rev-vdW-DF2//r²SCAN+rVV10 gives tricarbonyl(trimethylenemethane)ruthenium adsorbed on a full inhibitor layer of aniline (bound by aniline + OH* → C6H6N* + H2O; 4.2 per nm²) on amorphous HfO2 with 6.7 OH per nm² (1.19 nm² cell) (remark: not checked against measurements; one patch of a glass that a learned potential made) a molecular adsorption energy, E(surface + molecule) − E(surface) − E(molecule) of -0.43 eV.
LAK on r²SCAN geometries gives a Ga atom (bonded to 4 O; 3.91 Å from the defect) at interstitial H (charge -1; as H on metal; nearest metals Zn at 1.6 Å, Zn at 1.8 Å, In at 2.7 Å, In at 2.7 Å and Zn at 3.2 Å) in InGaZnO₄ (amorphous) (remark: such values missed their lab check; a learned potential made the glass; usually not the lowest form at this charge; includes a lasting rearrangement of the glass) a ⁷¹Ga NMR quadrupolar coupling parameter C_Q of 14.0 MHz.